r2SCAN on r2SCAN+rVV10 geometries gives a surface Hf atom (bonded to 4 O, and to Br of the adsorbate; 0.8 Å below the adsorbate-free surface's top heavy atom) beside reacted HBr (split into Br (on Hf) and H (on O)) on clean monoclinic HfO2(001) surface (adsorbate coverage of 0.95 per nm²) (remark: the surface is metastable, as it has a lower form; other products may be lower) a ground-state partial charge on Hf from Bader analysis of 2.49 e and a Q_Bader of Hf (final state, incl. core-hole charge) of 2.59 e.